Calculated properties

Holes in Bi4GeS7 [Cm] was studied in r²SCAN+SOC (remark: The undoped crystal's own electrons and holes change the coefficient by 10 μV/K or more up to 10¹⁹ per cm³ at 600 K and up to 10²⁰ at 900 K, and the second set's often at heavier doping and lower temperature too. Those values, of which some even have their sign reversed, hang on the gap, and on giving electrons and holes the same relaxation time. r2SCAN usually makes a gap too narrow. HSE06 gives these bands a gap of 0.56 eV), where its Seebeck coefficient at 900 K and a carrier concentration of 1e+18 cm⁻³ equals -121 μV/K, its Seebeck coefficient at 900 K and a carrier concentration of 1e+19 cm⁻³ equals -58 μV/K, its Seebeck coefficient at 900 K and a carrier concentration of 1e+20 cm⁻³ equals 256 μV/K and its Seebeck coefficient at 900 K and a carrier concentration of 1e+21 cm⁻³ equals 122 μV/K. Within r2SCAN, NaLi2PO4 [Pnma] is found to have a first moment of the normalized sodium partial phonon density of states of 194 1/cm, a first moment of the normalized lithium partial phonon density of states of 429 1/cm, a first moment of the normalized phosphorus partial phonon density of states of 642 1/cm and a first moment of the normalized oxygen partial phonon density of states of 500 1/cm. K₃Cr₁₁S₁₈ [C2/m] was studied in r²SCAN and PBEsol+U, where its low-frequency dielectric constant equals 14.0. Within HSE06, Zr₃GeO₈ [I4̄2m] is found to have an ε∞ of 4.49, a real part of the refractive index of 2.12, a linear birefringence of 0.073, a reflectivity below the band gap of 0.129 and an electronic polarisability of 16.9 Å³ per formula unit. hafnium indium carbide MAX phase was studied in PBEsol+SOC, where its transition temperature Tc calculated with μ* set to 0.10 equals 0.00 K and its transition temperature Tc calculated with μ* set to 0.16 equals 0.00 K. Electrons in the conduction band of pyrargyrite silver thioantimonite was studied in HSE06+SOC, where its highest power factor normalised by the relaxation time at 300 K equals 9.8 ×10¹⁰ W/(m K² s), its highest power factor normalised by the relaxation time at 600 K equals 27 ×10¹⁰ W/(m K² s) and its highest power factor normalised by the relaxation time at 900 K equals 42 ×10¹⁰ W/(m K² s). MgAgAs-type TmAuSn was studied in HSE06, where its undoped electrical conductivity over relaxation time at 300 K equals 0.15 ×10¹⁸ per Ω m s, its undoped electrical conductivity over relaxation time at 600 K equals 2.2 ×10¹⁸ per Ω m s and its undoped electrical conductivity over relaxation time at 900 K equals 6.6 ×10¹⁸ per Ω m s. Within r²SCAN+U, Cr2ReO6 [P42/mnm] (at 300 K) is found to have a lattice thermal conductivity along the a axis of 36 W/(m K), a lattice thermal conductivity κl in the b direction of 36 W/(m K) and a lattice thermal conductivity along [001] of 44 W/(m K). hexagonal niobium disilicide (at 600 K) was studied in r2SCAN, where its phonon frequency at which cumulative κ_lat reaches 50% of the total equals 119 1/cm and its phonon frequency at which cumulative κ_lat reaches 90% of the total equals 222 1/cm. Within r2SCAN, Mg₂ScTaO₆ [R3] (at 600 K) is found to have a lattice thermal conductivity κL of 4.1 W/(m K), a lattice thermal conductivity κl in the absence of isotopic disorder of 4.1 W/(m K), a lattice thermal conductivity at a grain size of 100 nm of 3.1 W/(m K), a phonon thermal diffusivity Dph of 1.2 mm²/s, an isochoric volumetric heat capacity of 3.48 MJ/(m³ K) and a heat-capacity-weighted anharmonic phonon linewidth as a percentage of frequency of 3.6. CuAlSeS [I2₁2₁2₁] (at 600 K) was studied in r2SCAN, where its a-axis lattice thermal conductivity of a single 100 nm grain equals 1.5 W/(m K), its lattice contribution to the thermal conductivity along b within one grain of size 100 nm equals 1.4 W/(m K) and its c-axis κph within one 100 nm crystallite equals 1.4 W/(m K). SrCaNF [R3m] was studied in r2SCAN, where its elastic stiffness C11 equals 135 GPa, its elastic stiffness C12 equals 46.0 GPa, its elastic stiffness C13 equals 17.4 GPa, its elastic stiffness C33 equals 138 GPa, its elastic stiffness C44 equals 5.4 GPa and its elastic stiffness C14 equals 1.4 GPa. Within HSE06+SOC, electrons in Zn2SnGeN4 [I-4] is found to have a highest power factor normalised by the relaxation time at 300 K of 1.6 ×10¹⁰ W/(m K² s), a highest power factor normalised by the relaxation time at 600 K of 4.5 ×10¹⁰ W/(m K² s) and a highest power factor normalised by the relaxation time at 900 K of 8.1 ×10¹⁰ W/(m K² s). ZnSbF₇ [Imma] was studied in r2SCAN, where its cV(298 K) equals 0.574 J/(g K). Bi₂InS₄F [C2/m] was studied in r²SCAN+SOC, where its undoped electrical conductivity over relaxation time along the best-conducting direction at 900 K equals 0.00037 ×10¹⁸ per Ω m s, its electrical conductivity divided by relaxation time (undoped, second-best conducting axis, 900 K) equals 0.00026 ×10¹⁸ per Ω m s and its undoped conductivity-to-relaxation-time ratio in the third most conductive principal direction at 900 K equals 0.00012 ×10¹⁸ per Ω m s. Electrons in SnGe(PO4)2 [C2/m] was studied in r²SCAN+SOC, where its highest power factor normalised by the relaxation time at 300 K equals 21 ×10¹⁰ W/(m K² s), its highest power factor normalised by the relaxation time at 600 K equals 39 ×10¹⁰ W/(m K² s) and its highest power factor normalised by the relaxation time at 900 K equals 45 ×10¹⁰ W/(m K² s).